r2SCAN run on Sr3CaAu6Sn4 intermetallic (R-3m) finished: optical absorption per unit volume of a small spherical particle in water between 400 and 700 nm = 22 μm²/μm³, optical absorption per unit volume of a small spherical particle in water between 700 and 1350 nm = 5.4 μm²/μm³
r2SCAN run on NbV2Al4 intermetallic (I4/mmm) finished: optical absorption per unit volume of a small spherical particle in water between 400 and 700 nm = 11 μm²/μm³, optical absorption per unit volume of a small spherical particle in water between 700 and 1350 nm = 4.0 μm²/μm³
r2SCAN run on Cu8Ge2As (Immm) finished: optical absorption per unit volume of a small spherical particle in water between 400 and 700 nm = 16 μm²/μm³, optical absorption per unit volume of a small spherical particle in water between 700 and 1350 nm = 6.3 μm²/μm³
r2SCAN run on ZrTi2CuN (zirconium titanium copper nitride) (P4/mmm) finished: optical absorption per unit volume of a small spherical particle in water between 400 and 700 nm = 15 μm²/μm³, optical absorption per unit volume of a small spherical particle in water between 700 and 1350 nm = 4.9 μm²/μm³
r2SCAN run on MoNi2Pd (P4/mmm) finished: optical absorption per unit volume of a small spherical particle in water between 400 and 700 nm = 10 μm²/μm³, optical absorption per unit volume of a small spherical particle in water between 700 and 1350 nm = 3.2 μm²/μm³
r2SCAN run on VRh6Ge (vanadium rhodium germanide) (P4/mmm) finished: optical absorption per unit volume of a small spherical particle in water between 400 and 700 nm = 7.0 μm²/μm³, optical absorption per unit volume of a small spherical particle in water between 700 and 1350 nm = 1.9 μm²/μm³
r2SCAN run on BaPdPt2Ga4 intermetallic (R-3m) finished: optical absorption per unit volume of a small spherical particle in water between 400 and 700 nm = 27 μm²/μm³, optical absorption per unit volume of a small spherical particle in water between 700 and 1350 nm = 4.3 μm²/μm³
r2SCAN run on RuAgZn2 intermetallic (P4/mmm) finished: optical absorption per unit volume of a small spherical particle in water between 400 and 700 nm = 15 μm²/μm³, optical absorption per unit volume of a small spherical particle in water between 700 and 1350 nm = 5.0 μm²/μm³
r2SCAN run on Ti3Ni12Si (titanium nickel silicide) (P4/mmm) finished: optical absorption per unit volume of a small spherical particle in water between 400 and 700 nm = 8.8 μm²/μm³, optical absorption per unit volume of a small spherical particle in water between 700 and 1350 nm = 2.1 μm²/μm³
r2SCAN run on PtIn2 intermetallic (C2/m) finished: optical absorption per unit volume of a small spherical particle in water between 400 and 700 nm = 15 μm²/μm³, optical absorption per unit volume of a small spherical particle in water between 700 and 1350 nm = 4.3 μm²/μm³
r2SCAN run on Tb2Ti3Si4 (P41212) finished: optical absorption per unit volume of a small spherical particle in water between 400 and 700 nm = 15 μm²/μm³, optical absorption per unit volume of a small spherical particle in water between 700 and 1350 nm = 6.2 μm²/μm³
r2SCAN+rVV10 run on CaLa2Se3 (calcium lanthanum selenide) (Immm) finished: optical absorption per unit volume of a small spherical particle in water between 400 and 700 nm = 17 μm²/μm³, optical absorption per unit volume of a small spherical particle in water between 700 and 1350 nm = 29 μm²/μm³